DFT results

Calculations on a parallel bilayer of InSe sliding from AbbA BccB to AbbA CaaC stacking (under a vertical pressure of 1 GPa, sites lettered from the bottom, anions in capitals) with LDA (remark: not checked against measurements) yield a 2D elastic stiffness constant C11 of the monolayer of 57.5 N/m and a 2D elastic stiffness constant C12 of the monolayer of 16.5 N/m.